Calculated properties

* NiCu11Sn4 [Pmm2], neutral C_i, 32 atoms per supercell, pure elements as reference: PET-OMat-S (machine-learned potential) defect formation energy 2.83 eV
* InAl2N3 [Imm2], neutral H_i, 54 atoms per supercell, pure elements as reference: MACE-MPA-0+D3(BJ) (machine-learned potential) defect formation energy 0.50 eV
* ordered MoAs0.5P0.5 [P-6m2], neutral Mo_As, 36 atoms per supercell, pure elements as reference: N12 (remark: doubtful: it includes the strain energy of another functional's geometry) defect formation energy 3.84 eV
* PdAu2Sn2 [C2/c], neutral Sn_Pd, 30 atoms per supercell, pure elements as reference: DFT-PBEsol defect formation energy 1.12 eV